First-principles data

Calculations on VNbN (P3m1) with DFT-PBE yield a mean density of states in a window of roughly ±0.2 eV centred on EF of 0.504 states/eV per atom and a mean Fermi speed of 4.418 10⁵ m/s.